Calculated properties

We ran transition-state theory with Eckart tunneling on r2SCAN-D4//ωB97X-D3(BJ) on the gas-phase reaction Al(CH3CH(CH3)O)(CH3)(NH2) + NH3 → Al(CH3CH(CH3)O)(NH2)2 + CH4 (remark: the same calculation in ωB97M-V missed its lab check on rates) and found that its log₁₀ of the rate coefficient in cm³ molecule⁻¹ s⁻¹ at 100 °C in the high-pressure limit is -16.2, its log₁₀ of the rate coefficient in cm³ molecule⁻¹ s⁻¹ at 200 °C in the high-pressure limit is -15.7, its log₁₀ of the rate coefficient in cm³ molecule⁻¹ s⁻¹ at 300 °C in the high-pressure limit is -15.3 and its log₁₀ of the rate coefficient in cm³ molecule⁻¹ s⁻¹ at 400 °C in the high-pressure limit is -14.9.
When the reaction Si-OH + HBr → Si-Br + H2O of one molecule with one Si-OH bond in SiO2 (amorphous, Si:OH = 6:1, model formula Si36O75H6) (at one 1.61 Å bond picked as typical, with the attacked Si bonded to 4 O, and the leaving O to 1 H and 1 Si at an angle of 121° to the bond, in the product) is calculated with r2SCAN+rVV10 (remark: the glass is a bond-switching model), the net Bader charge of the silicon atom under attack is 3.13 e and the Bader charge of the bromine from the molecule is -0.66 e.
When near-surface diffusion of O away from the bulk in Ni/Si-terminated NiSi(010) (b<a<c, 1.7 O/nm², from the preferred site 2.15–4.3 Å below the surface up to the preferred site no deeper than 2.15 Å) is calculated with rev-vdW-DF2 + harmonic transition-state theory (remark: not checked against measurements; metastable, as a structure with a displaced host atom lies lower; rough, as the saddle is mainly a motion of other atoms; the saddle leads to a state with a displaced host atom), the log₁₀ rate constant (s⁻¹) at 200 °C is 10.5, the log₁₀ rate constant (s⁻¹) at 300 °C is 11.0 and the log₁₀ rate constant (s⁻¹) at 400 °C is 11.2.
We ran r²SCAN on the oxygen self-interstitial in A-La2O3 (spin magnetic moments of 0 and 1 μB in charge states 0 and -1, respectively, metastable in charge state -1) (remark: one charge is never the lowest (negative U); depends on the cell's size; from an extrapolated curve; such barriers missed their lab check, and real ones can be far lower) and found that its classical barrier for electron capture at charge state 0 (configuration-coordinate diagram) is 0.18 eV and its electron capture barrier from Marcus theory (initial charge state 0) is 0.18 eV.
We ran HSE on vacant O site near the junction of SiO2 with the (111) surface of Si (at a depth of 4.5 Å in amorphous SiO2 from interface 1, 2-fold coordinated by Si) (remark: one site in one model; one charge is only metastable; this method missed its lab check) and found that its (+2/0) charge transition level above the VBM of amorphous SiO2 is 2.32 eV, its Ec − E(+2/0), amorphous SiO2 is 5.15 eV, its Fermi energy relative to the Si VBM at which charge states +1 and 0 are equally stable is -1.85 eV, its energy from the +1/0 defect level up to the conduction band minimum of silicon is 2.98 eV, its (+1/0) charge transition level above the VBM of amorphous SiO2 is 1.70 eV and its Ec − E(+1/0), amorphous SiO2 is 5.77 eV.
When an O atom (bonded to H and C; donating an H bond to O) of intact adsorbed acetic acid on clean (111)-oriented Cu2O surface (0.81 nm⁻² coverage) is calculated with HSE06 ΔSCF on r2SCAN+rVV10 geometries (remark: not checked against measurements; another termination may be more stable; the surface is metastable, as it has a lower form; includes a rearrangement of the slab; less sure, as electrons probably drifted into a level that the hole pulls down), the XPS chemical shift of O 1s vs. O bonded to H and C in the free AcOH molecule is -1.49 eV.
When a complex of magnesium replacing zirconium and nitrogen replacing oxygen in monoclinic ZrO2 (charge +2, spin 1/2, on the O site with 3 Zr at a mean 2.09 Å, about C1 symmetry, nucleus: Zr with 7 O at 2.09 to 2.28 Å, 3.31 Å from the atom with the most spin) is calculated with DD-PBE0 on HSE06 geometries, the quadrupolar coupling constant of ⁹¹Zr is -45.0 MHz and the atomic spin population (Voronoi partitioning) is 0.011 electrons.
We ran PBEsol on r2SCAN geometries on a knocked-on nitrogen atom in BN (space group F-43m) (184-atom simulation box at 0 K, one trajectory at recoil energy 29.7 eV, 4 bonded B neighbours, knock-on direction tilted approx. 3° from [100] and 52° from the direction towards one of them, N atom 3.6 Å forward along the recoil axis and 0.2 Å off it) (remark: not checked against measurements) and found that its excess potential energy ΔE_pot over the pristine lattice at the trajectory's highest-energy snapshot is 23.46 eV.
When the product complex of the gas-phase ligand exchange Sc(MeCp)3 + Al(CH3)3 → Sc(MeCp)2(CH3) + Al(MeCp)(CH3)2 (spin-zero state) is calculated with ωB97X-D3(BJ), the entropy relative to the separated reactants at 298 K and 1 bar is -215.5 J/(mol K), the length of the additional Sc-Al bond between the two reactants is 2.85 Å, the Mayer bond order of the extra scandium–aluminum bond connecting the two reactant fragments is 0.18, the length of the additional Sc-C bond between the two reactants is 2.43 Å, the Mayer bond order of the extra scandium–carbon bond connecting the two reactant fragments is 0.53 and the length of the additional Sc-H bond between the two reactants is 2.25 Å.
We ran r2SCAN+rVV10 on Co_6 cluster on monolayer MoTe2 (lowest in energy among the heaped or upright isomers) (remark: an atom lies within the surface) and found that its shortest Co-Co distance in the cluster is 2.23 Å, its distance to the nearest surface Mo atom is 2.41 Å, its cluster net charge from Bader analysis is 0.05 e, its cluster net spin magnetic moment from Hirshfeld analysis is 9.8 μ_B and its energy to detach the cluster from the support with its shape held frozen (positive if bound) is 4.89 eV.
When a 2-atom Zn cluster on Co(0001) (lowest form found, unreacted with the surface) is calculated with RPBE (remark: the same calculation in r2SCAN+rVV10 missed its lab check), the Eb = [n E_adatom/slab − E_cluster/slab − (n − 1) E_slab]/n is 0.01 eV, the single-atom removal energy, referenced to an isolated adatom on the surface is 0.03 eV, the energy per atom relative to the bulk metal is -0.19 eV and the per-atom atomization energy of the supported cluster, to free atoms and the bare surface is 0.93 eV.
When an O vacancy with added N near the interface of amorphous Al2O3 on bixbyite In2O3(001) (2.4 Å into the bixbyite In2O3 from interface 1) is calculated with TASK (remark: one site in one model; a metastable level in HSE06; the defect moves or rebonds away from this site; includes a wider rearrangement of the stack; the same calculation in HSE06 missed its lab check), the +3/+2 ionization level above the VBM of bixbyite In2O3 is 0.70 eV.